With r2SCAN on r2SCAN+rVV10 geometries, we obtain for a C atom (in a molecule with no bond to the surface; bonded to 3 H and C; C-C 1.50 Å; one of 2 alike) of intact adsorbed (2,4-dimethylpentadienyl)(ethylcyclopentadienyl)ruthenium on a-SiO2 (4.1 OH/nm²) (surface coverage 0.69 nm⁻²) (remark: one small patch, and a learned potential made the glass; the surface is metastable, as it has a lower form) a ground-state q_Bader(C) of 0.02 e, a final-state Bader charge of C, including the core-hole charge of -1.11 e and a screening electrons gained by the adsorbate with the core hole (Bader count, which overstates charge transfer) of 0.05.

Calculations on a C atom (in C3H9Si; bonded to 3 H and Si; one of 3 alike) of the adsorbed product of the step SiMe3(NMe2) → SiMe3* + NMe2* on pristine monoclinic HfO2(-111) (surface coverage 0.76 nm⁻²) with r2SCAN on r2SCAN+rVV10 geometries (remark: the product may have lower forms) yield a ground-state q_Bader(C) of -0.75 e, a final-state Bader charge of C, including the core-hole charge of -1.43 e, a screening electrons gained by the adsorbate with the core hole (Bader count, which overstates charge transfer) of 0.12 and a spread of initial-state C 1s binding-energy shifts over like sites (maximum minus minimum) of 0.09 eV.

With r2SCAN on r2SCAN+rVV10 geometries, we obtain for a C atom (in C4H9S; bonded to 3 H and C) of reacted BuSH (split into C4H9S (on Mo) and H (on Mo)) on (110) surface of molybdenum with a 2×1 superstructure of oxygen in threefold hollows at half-monolayer coverage (surface coverage 0.89 nm⁻²) (remark: other products may be lower) a ground-state q_Bader(C) of 0.03 e.

Calculations on a C atom (bonded to 2 H, O and C) of intact adsorbed EtOH on Ru(0001) with one hcp-bound O atom per four top-layer Ru atoms (2×2 periodicity) (surface coverage 0.99 nm⁻²) with r2SCAN on r2SCAN+rVV10 geometries yield a ground-state q_Bader(C) of 0.44 e, a final-state Bader charge of C, including the core-hole charge of -0.62 e and a screening electrons gained by the adsorbate with the core hole (Bader count, which overstates charge transfer) of 0.33.